With r²SCAN+rVV10, we obtain for the reaction AlH3(NMe3) → AlH3* + NMe3* (AlH3(NMe3) = trihydrido(trimethylamine)aluminium) at a full inhibitor layer of aniline (bound by aniline → C6H6N* + ½ H2; 5.4 per nm²), less one molecule per cell, on clean (111) surface of copper (1.48 nm² surface unit cell) (remark: includes a rearrangement of the surface) a reacting Al-N distance at the transition state of 2.55 Å, a reacting Al-Cu distance at the transition state of 2.82 Å and a reacting N-Cu distance at the transition state of 4.21 Å.